- Ca2PF (Pmmn, orthorhombic), (0 1 0) slab, 8.5 Å film: SevenNet-l3i5 (machine-learned potential) surface energy 0.68 J/m2
- Mg2CdO3 (C2/c, monoclinic): GGA-PBEsol density 5.404 g/cm³, mean distance to the nearest neighbour 2.114 Å, lattice constant a 5.422 Å, lattice constant b 9.363 Å, lattice constant c 5.374 Å, β of the conventional cell 109.6 °